* CaCuAl (Pnma): r2SCAN+D3(BJ)-ATM N(E) within ~0.4 eV of EF 0.365 states/eV per atom
* V6Cr7 (R-3m), Mo substituting for V (15-fold site), 1 in 24: optB88-vdW N(E) within ~0.4 eV of EF 1.138 states/eV per atom
* gallium iron nitride GaFeN₂ (P4̄m2, No. 115): AM05 N(E) within ~0.4 eV of EF 0.656 states/eV per atom
* C1 Cr1 Mo1 Si2 Y2 (Cm, No. 8), vanadium-for-Cr substitution, on 1 of 4 sublattice sites: r2SCAN+rVV10 N(E) within ~0.4 eV of EF 0.366 states/eV per atom
* Zr-Ti-Re-Al compound ZrTi₂Re₈Al (P3m1, No. 156): OFR2 N(E) within ~0.4 eV of EF 0.788 states/eV per atom
* Rh-Co-Al compound Rh₃CoAl₄ (P4/mmm, No. 123), Pb-for-Al substitution (Pb_{Al}) (8-fold site), on 1 of 16 sublattice sites: DFT-HSE06 N(E) within ~0.4 eV of EF 0.172 states/eV per atom, spin polarization P close to the Fermi level 32.14 %, maximum atom-resolved spin moment 1.386 μB
* Ti-Cr-Ir compound Ti₂CrIr (P4/mmm, No. 123): DFT-HSE06 N(E) within ~0.4 eV of EF 0.636 states/eV per atom
* Sc-Hf-Zr compound ScHfZr₆ (Amm2, No. 38), neutral antisite Sc on the Zr sublattice (Sc_{Zr}) (site 2 of 4), 32-atom simulation cell: SOGGA N(E) within ~0.4 eV of EF 1.022 states/eV per atom
* Y-Ir-Pt-Al compound Y₂IrPt₃Al₄ (P4̄m2, No. 115), Ga-for-Al substitution (Ga_{Al}) (site 1 of 3), on 1 of 16 sublattice sites: DFT-PBEsol N(E) within ~0.4 eV of EF 0.541 states/eV per atom
* platinum tantalum selenide PtTa₂Se₆ (C2/m, No. 12): optPBE-vdW N(E) within ~0.4 eV of EF 0.179 states/eV per atom
* Ba-Rh-Ag compound Ba₈Rh₃Ag (R3̄m, No. 166): DFT-PBEsol N(E) within ~0.4 eV of EF 0.614 states/eV per atom
* Ti4CP2N (P-3m1), As substituting for P, 1 in 8: DFT-PBEsol N(E) within ~0.4 eV of EF 0.448 states/eV per atom
* B2 Fe2 O5 (P1̄, No. 2), Si-for-B substitution (Si_{B}) (site 1 of 2), on 1 of 8 sublattice sites: DFT-r2SCAN N(E) within ~0.4 eV of EF 0.126 states/eV per atom, spin polarization P close to the Fermi level -100 %, net magnetic moment of the simulation cell (spin only) 31 μB, maximum atom-resolved spin moment 3.537 μB
* barium lanthanum oxide Ba₃LaO₄ (C2/m, No. 12): DFT-r2SCAN N(E) within ~0.4 eV of EF 0.236 states/eV per atom
* hafnium tantalum carbide Hf₂Ta₅C₇ (R3̄m, No. 166): DFT-HSE06 N(E) within ~0.4 eV of EF 0.224 states/eV per atom
* Ta-Mo compound Ta₂Mo (P3̄m1, No. 164), neutral C in an interstitial position (Cᵢ), 36-atom simulation cell: r2SCAN+SOC N(E) within ~0.4 eV of EF 0.839 states/eV per atom
* Chevrel-phase SrMo₆S₈, Se-for-S substitution (Se_{S}) (3-fold site), on 1 of 16 sublattice sites: r2SCAN+SOC N(E) within ~0.4 eV of EF 0.477 states/eV per atom
* copper zinc germanide Cu₉Zn₂Ge (P4/mmm, No. 123), Cd-for-Zn substitution (Cd_{Zn}), on 1 of 8 sublattice sites: DFT-r2SCAN N(E) within ~0.4 eV of EF 0.277 states/eV per atom
* ordered Mg₀.₅Zn₀.₅TiPd₂ (R3̄m, No. 166), neutral missing Mg atom (v_{Mg}), 32-atom simulation cell: DFT-HSE06 N(E) within ~0.4 eV of EF 0.629 states/eV per atom
* NiAs-type PtSn (P63/mmc): AM05 N(E) within ~0.4 eV of EF 0.362 states/eV per atom
* Au-In-Sn compound Au₄InSn₂ (Pbam, No. 55), Ag-for-Au substitution (Ag_{Au}) (next to 2 Au, 2 In and 3 Sn), on 1 of 16 sublattice sites: DFT-HSE06 (remark: doubtful) N(E) within ~0.4 eV of EF 0.273 states/eV per atom
* vanadium sulfide V₅S₈ (C2/m, No. 12), Fe-for-vanadium substitution (Fe_{V}) (site 1 of 3), on 1 of 10 sublattice sites: DFT-r2SCAN (remark: doubtful) N(E) within ~0.4 eV of EF 0.483 states/eV per atom, spin polarization P close to the Fermi level 10.81 %, net magnetic moment of the simulation cell (spin only) 8.565 μB, maximum atom-resolved spin moment 1.624 μB
* calcium rhodium platinum silicide Ca₂RhPt₃Si₄ (C222, No. 21): DFT-r2SCAN N(E) within ~0.4 eV of EF 0.367 states/eV per atom
* 1T-ZrTe₂, Re-for-Zr substitution (Re_{Zr}), on 1 of 9 sublattice sites: DFT (LDA) (remark: doubtful: the smearing may have much effect on the result) N(E) within ~0.4 eV of EF 0.455 states/eV per atom, net magnetic moment of the simulation cell (spin only) 0.001 μB, maximum atom-resolved spin moment 0.000 μB
* rock salt InAs (Fm3̄m, No. 225), Si-for-As substitution (Si_{As}), doped with 12.5% silicon: PBEsol+D3 N(E) within ~0.4 eV of EF 0.487 states/eV per atom
* Mg-Y-Au-Zn compound Mg₂Y₃Au₃Zn (Cm, No. 8), neutral antisite Au on the Mg sublattice (Au_{Mg}), 27-atom simulation cell: DFT-HSE06 N(E) within ~0.4 eV of EF 0.601 states/eV per atom
* Nb-Au-Al compound NbAuAl (I4mm, No. 107), neutral missing Al atom (v_{Al}), 27-atom simulation cell: r2SCAN+SOC N(E) within ~0.4 eV of EF 0.443 states/eV per atom
* ScAuAl (P-62c), neutral Al-on-Sc antisite, 36-atom cell: optB88-vdW N(E) within ~0.4 eV of EF 0.450 states/eV per atom
* NpAl2 (Fd-3m), neutral Np vacancy, 24-atom cell: PBEsol+SOC N(E) within ~0.4 eV of EF 1.643 states/eV per atom, net magnetic moment of the simulation cell (spin only) 25.58 μB, maximum atom-resolved spin moment 3.407 μB, highest atom-resolved orbital moment mL in absolute value 2.963 μB
* cadmium platinum germanide CdPtGe (Pnma, No. 62): DFT-r2SCAN N(E) within ~0.4 eV of EF 0.309 states/eV per atom
* V-Rh compound VRh₃ (P6₃/mmc, No. 194), neutral missing Rh atom (Va_{Rh}), 24-atom simulation cell: DFT (LDA) N(E) within ~0.4 eV of EF 0.872 states/eV per atom
* Ba2Nb5O9 (P4/mmm), Sb substituting for Nb (5-fold site), 1 in 10: DFT-HSE06 N(E) within ~0.4 eV of EF 0.160 states/eV per atom